Simulation summary

Q: What does HSE06 give for cubic Sr2MgTcO6 [Fm-3m, cubic]?
A: The computed band gap is 1.0 eV.

Task: estimate the r2SCAN result for Na2SrHgF8 [P2/m].
Answer: computed band gap 0.1 eV

Q: What does HSE06 give for monoclinic Ba3Be2[B4O9(OH)](BO3) [Cm, monoclinic]?
A: The computed band gap is 5.2 eV.

Q: What does r2SCAN give for tetragonal LaNiCuSi2 [I-4m2, tetragonal]?
A: The computed band gap is 0.0 eV.

Q: What does r2SCAN give for AgIrS2 [P2/c]?
A: The computed band gap is 0.8 eV.

Q: What does HSE06 give for Ac2MgN2I2 [I4/mmm]?
A: The computed band gap is 1.4 eV.

Task: estimate the HSE06 result for stillwellite-type strontium boroarsenate.
Answer: computed band gap 5.5 eV

Task: estimate the HSE06 result for monoclinic NaNb10O18 [P21/c, monoclinic].
Answer: computed band gap 0.9 eV

Q: What does r2SCAN give for rhombohedral LaY2Fe9 [R-3m, rhombohedral]?
A: The computed band gap is 0.0 eV.

Task: estimate the HSE06 result for orthorhombic AlSnP14 [Pnma, orthorhombic].
Answer: computed band gap 0.0 eV

Q: What does HSE06 give for monoclinic CdGe(PO4)2 [C2/m, monoclinic]?
A: The computed band gap is 4.9 eV.

Q: What does HSE06 give for monoclinic Li2Ba2ThSe5 [C2/m, monoclinic]?
A: The computed band gap is 2.1 eV.

Task: estimate the HSE06 result for hexagonal WMoSeS3 [P-6m2, hexagonal].
Answer: computed band gap 1.1 eV

Q: What does HSE06 give for orthorhombic RhVSe4 [Pmn21, orthorhombic]?
A: The computed band gap is 0.0 eV.

Task: estimate the r2SCAN result for tetragonal Mg4AlSn [P4/mmm, tetragonal].
Answer: computed band gap 0.0 eV

Q: What does HSE06 give for triclinic NaCu2NiCl6 [P-1, triclinic]?
A: The computed band gap is 0.1 eV.

Q: What does HSE06 give for monoclinic LaPd2F8 [C2/m, monoclinic]?
A: The computed band gap is 2.5 eV.

Q: What does HSE06 give for orthorhombic KNaY2F8 [Pmmm, orthorhombic]?
A: The computed band gap is 8.9 eV.

Q: What does HSE06 give for tetragonal TiRuIr6 [P4/mmm, tetragonal]?
A: The computed band gap is 0.0 eV.

Q: What does HSE06 give for hexagonal Nb2TeSe3 [P-6m2, hexagonal]?
A: The computed band gap is 0.0 eV.

Q: What does HSE06 give for monoclinic Tl2SeO3 (thallium selenite) [C2/m, monoclinic]?
A: The computed band gap is 3.1 eV.

Task: estimate the r2SCAN+rVV10 result for triclinic C30H30N8O6 [P-1, triclinic].
Answer: computed band gap 2.8 eV

Task: estimate the HSE06 result for orthorhombic YScCr2O8 [F222, orthorhombic].
Answer: computed band gap 1.8 eV

Task: estimate the HSE06 result for tetragonal SnTe2 (tin ditelluride) [I-42d, tetragonal].
Answer: computed band gap 1.0 eV

Q: What does HSE06 give for monoclinic K2OsBr2Cl4 [C2/m, monoclinic]?
A: The computed band gap is 1.4 eV.

Q: What does HSE06 give for trigonal NaMgVCl6 [P-31c, trigonal]?
A: The computed band gap is 2.9 eV.

Q: What does HSE06 give for monoclinic C11H8BrN3O3 [P21, monoclinic]?
A: The computed band gap is 3.2 eV.

Task: estimate the HSE06 result for triclinic C8H22N8NiO10 [P-1, triclinic].
Answer: computed band gap 6.1 eV

Q: What does HSE06 give for triclinic Pd(AsF6)2 [P-1, triclinic]?
A: The computed band gap is 4.3 eV.

Task: estimate the HSE06 result for tetragonal CaLa2Sn2 [P4/mbm, tetragonal].
Answer: computed band gap 0.0 eV

Task: estimate the r2SCAN+rVV10 result for monoclinic KBSe3 [Cc, monoclinic].
Answer: computed band gap 1.7 eV

Task: estimate the HSE06 result for trigonal RbPbVCl6 [P312, trigonal].
Answer: computed band gap 2.5 eV